crystal  symmetry  method  remark  formation energy referenced to the P-6m2 phases of WMoSe4 and WMoS4 [meV/atom]
WMoSe2S2  No. 156  LDA (VWN)  doubtful: it includes the strain energy of another functional's geometry  4.364